First-principles data

GaInSc₂S₆ (R3) / SevenNet-l3i5 (machine-learned potential) / lowest optical phonon frequency at Γ (imaginary shown as negative): 62.86 cm-1
rock-salt InN (Fm-3m), -2.25% biaxial strain in the (001) plane, other dimensions held / MACE-MPA-0 (machine-learned potential) / lowest optical phonon frequency at Γ (imaginary shown as negative): 200.7 cm-1